DFT results

GeSiO4 (space group Cmmm), +1.2% uniaxial strain along [100]
functional: DFT-PBE
cell parameter a: 6.200 Å
b: 6.212 Å
cell length c: 2.789 Å
density: 5.093 g/cm³
mean NN distance: 1.830 Å
shortest center-to-vertex distance in the O coordination polyhedron: 1.804 Å

NbPt₃S₆Se₂ (space group P2/m, No. 10), at 8 GPa
functional: PBE+D3(BJ)
cell parameter a: 4.832 Å
b: 3.494 Å
cell length c: 11.82 Å
density: 8.562 g/cm³
mean NN distance: 2.405 Å
shortest center-to-vertex distance in the Pt coordination polyhedron: 2.360 Å

SnZnO₂ (space group P4mm, No. 99), at 2 GPa
functional: PBE+D3(BJ)
cell parameter a: 3.881 Å
cell length c: 11.80 Å
density: 6.057 g/cm³
mean NN distance: 2.103 Å

HfNbCSi (space group R3m, No. 160)
functional: DFT-r2SCAN
cell parameter a: 3.237 Å
cell length c: 19.55 Å
density: 8.745 g/cm³
mean NN distance: 2.350 Å

ordered Sn₀.₅Ge₀.₅O₂ (space group P2₁/c, No. 14)
functional: DFT-PBEsol
cell parameter a: 5.474 Å
b: 4.636 Å
cell length c: 5.487 Å
density: 6.572 g/cm³
mean NN distance: 1.919 Å
angle β between the conventional lattice vectors a and c: 112.1 °

ordered Mg₀.₂₅Zn₀.₇₅O (space group Amm2, No. 38), -0.8% uniaxial strain along [010]
functional: DFT-r2SCAN
cell parameter a: 3.226 Å
b: 6.401 Å
cell length c: 9.153 Å
density: 4.997 g/cm³
mean NN distance: 1.966 Å
shortest center-to-vertex distance in the O coordination polyhedron: 1.957 Å

Fe₂CoNi (space group P4/mmm, No. 123)
functional: DFT-PBE
cell parameter a: 2.891 Å
density: 8.250 g/cm³
mean NN distance: 2.464 Å
shortest center-to-vertex distance in the Co coordination polyhedron: 2.462 Å
longest Co bond length in the first coordination shell: 2.891 Å

YInN₂ (space group P2₁/m, No. 11), -1.5% biaxial strain in the (010) plane
functional: DFT-r2SCAN
cell parameter a: 6.607 Å
b: 4.882 Å
cell length c: 7.442 Å
density: 7.144 g/cm³
mean NN distance: 2.306 Å
shortest center-to-vertex distance in the N coordination polyhedron: 2.273 Å

ferroelectric LiNbO3 (space group R3c)
functional: DFT-PBEsol
cell parameter a: 5.133 Å
cell length c: 13.81 Å
density: 4.673 g/cm³
mean NN distance: 1.917 Å
shortest center-to-vertex distance in the Nb coordination polyhedron: 1.884 Å
longest Nb bond length in the first coordination shell: 2.111 Å
observed: a = 5.15 Å (trigonal, 298 K), density 4.7 g/cm³ (point group 3m, single crystal)

TiSnSi2O8 (space group P3), P3 order with 25% unlike pairs
functional: DFT-PBE
cell parameter a: 5.338 Å
cell length c: 9.492 Å
density: 2.486 g/cm³
mean NN distance: 1.712 Å

In2Ga3YN6 (space group P3m1), +1.5% biaxial strain in the (0001) plane
functional: DFT-PBEsol
cell parameter a: 3.444 Å
cell length c: 16.41 Å
density: 6.027 g/cm³
mean NN distance: 2.013 Å
shortest center-to-vertex distance in the Y coordination polyhedron: 2.154 Å
longest Y bond length in the first coordination shell: 2.292 Å

NbWO4 (space group Cmmm), -0.8% biaxial strain in the (001) plane
functional: DFT-PBE
cell parameter a: 6.978 Å
b: 7.044 Å
cell length c: 2.818 Å
density: 8.170 g/cm³
mean NN distance: 1.998 Å
shortest center-to-vertex distance in the W coordination polyhedron: 1.963 Å